First-principles data

With DFT (r2SCAN), we obtain for hcp Ru (10-11)[1-210] symmetric tilt grain boundary containing Al (most stable site, one solute atom per 0.66 nm²) a shortest Al-Ru distance from the solute of 2.55 Å, a Bader charge of the Al solute of 2.08 e and a Voronoi volume of the Al solute of 13.2 Å³.
Calculations on Al substituting for Co at the coincidence interface of Si-terminated CoSi2(111) with Ru(0001) (most stable site, one solute atom per 0.86 nm², matched at 7:13 surface cells, rotated by 5.2°, Ru strained by 2% and 2%) with DFT (r2SCAN) (remark: an idealized interface, with no sites tried inside the Ru) yield a shortest Al-Ru distance from the solute of 2.62 Å, a shortest Al-Si distance from the solute of 2.65 Å and a Voronoi volume of the Al solute of 15.4 Å³.